| Formula | Space group | Functional | Remark | Excess enthalpy over a mechanical mixture of C2/m NiCu₅ and C2/m CoCu₅ [meV atom⁻¹] |
|---|---|---|---|---|
| CoNiCu10 | C2/m | optB88-vdW | doubtful: it includes the strain energy of another functional's geometry | -0.077 |